Simulation summary

amorphous InGaZnO4 of low density (5.53 g/cm³), 13 O atoms (those within 4 Å of the defect) at an O vacancy (charge 0; the missing O was bonded to 2 In and 1 Ga; nearest metals Ga at 1.8 Å, In at 1.8 Å, In at 2.7 Å, Ga at 2.9 Å and Zn at 3.3 Å); r2SCAN (remark: not checked against measurements; a learned potential made the glass); mean initial-state chemical shift in O 1s binding energy with respect to the same sites in the defect-free host: 0.01 eV
amorphous InGaZnO_x (In/Ga/Zn molar ratio 1/3/6), 13 O atoms (those within 4 Å of the defect) at an O vacancy (charge +2; the missing O was bonded to 1 In and 3 Zn; nearest metals Zn at 2.2 Å, In at 2.4 Å, Zn at 2.8 Å, Ga at 3.0 Å and Zn at 3.0 Å); r2SCAN (remark: not checked against measurements; a learned potential made the glass; without the cell's charged background, about 0.2 eV higher per unit of positive charge); mean initial-state chemical shift in O 1s binding energy with respect to the same sites in the defect-free host: 0.14 eV